Computed values

WNbTe4, two-dimensional (2D) nanosheet
functional: PBE
E_vac − E_F: 4.9 eV

WNbS3Se, two-dimensional (2D) nanosheet, uniaxial strain of -1.5% in the sheet plane, transverse to the shortest primitive vector
functional: PBE
remark: doubtful
E_vac − E_F: 5.8 eV

YCl, two-dimensional (2D) nanosheet
functional: PBEsol+SOC
E_vac − E_F: 4.7 eV

TiMoS4, two-dimensional (2D) nanosheet
functional: PBE
E_vac − E_F: 6.2 eV

HfSnSe2S2, two-dimensional (2D) nanosheet, uniaxial strain of -0.8% in the sheet plane, transverse to the shortest primitive vector
functional: TPSS
remark: doubtful
E_vac − E_F: 6.1 eV

Re2S3Se, two-dimensional (2D) nanosheet, lattice fixed to that of W2S3Se
functional: HSE06
remark: doubtful: this k-mesh is coarse for a metal
E_vac − E_F: 5.1 eV

TaS2, sheet
functional: r2SCAN
E_vac − E_F: 5.1 eV

MnFeBr4, two-dimensional (2D) nanosheet, uniaxial strain of +2% in the sheet plane, transverse to the shortest primitive vector
functional: RPBE
E_vac − E_F: 4.9 eV